Simulation summary

DFT (PBEsol) gives cubic Y2O3 a formation energy from the elements of -3.70 eV atom⁻¹. In experiments on it, the formation enthalpy is -1905 kJ/mol (cubic, 298 K). DFT (PBEsol) gives tetragonal Sr2HfMnO6 in P4/mmm (initial space group P4/mmm) (remark: not the ground state) a cell length a of 4.005 Å, a cell parameter along the c axis of 7.821 Å, a crystallographic density Dx of 6.682 g/cm^3, an average nearest-neighbor distance ⟨dNN⟩ of 2.093 Å and a minimum pair distance r_min around Mn sites of 1.837 Å. DFT (PBEsol) gives BaVS3 in P63/mmc a mean density of states in a window of roughly ±0.2 eV centred on EF of 0.720 states/eV per atom, a spin polarisation near the Fermi level of 81.65 % and a largest atomic spin magnetic moment of 0.700 μ_B. PBE+SOC gives hcp Pt in P63/mmc a mean Fermi speed of 3.456 10⁵ m/s.